Formula	Space group	Functional	Remark	Formation enthalpy [eV atom⁻¹]
orthorhombic GaLaZn	#74	PET-OMat-S (machine-learned potential)	-	-0.48
InBiSe2	P4/mmm	PBEsol	-	-0.33
monoclinic InKS2	#5	LDA	doubtful: it includes the strain energy of another functional's geometry	-0.92
tetragonal Co4MnPd4	#139	MACE-MPA-0 (machine-learned potential)	-	-0.03